First-principles data

crystal, symmetry, experimental value, method, remark, formation energy [eV atom⁻¹]
ordered YSi₁.₅Ge₁.₅, C2/m, -, PBEsol, -, -0.48
intermetallic LaMn₁₂, I4/mmm, -, MACE-MPA-0 (machine-learned potential), -, -0.01
intermetallic CaScZnGa, F4̄3m, -, r²SCAN, -, -0.41
AgAuCu₄I₄Br₄, Imm2, -, MS-PBEl, doubtful: it includes the strain energy of another functional's geometry, -0.15
intermetallic Mg₃Y₂, P4/mmm, -, PET-MAD-S 1.6 (machine-learned potential), -, -0.10
Nb₄V₃C₂N₅, Imm2, -, PBEsol, -, -0.98
mercury(II) selenide, Pmn2₁, "HgSe (sphalerite, F-43m): formation enthalpy -58.6 kJ/mol", r²SCAN, -, -0.18
Y3ScIr4, P4/mmm, -, vdW-DF2, doubtful: it includes the strain energy of another functional's geometry, -1.00
Li2NiCu9, P-3m1, -, SevenNet-l3i5 (machine-learned potential), -, -0.03
intermetallic Mg₂NiAg, P4/mmm, -, PBEsol, -, -0.16
V₃Cr₆Mo₃Ge₄ (vanadium chromium molybdenum germanide), P1, -, r²SCAN, -, -0.11
intermetallic MnAgAl₂, P4/mmm, -, PBEsol, -, -0.18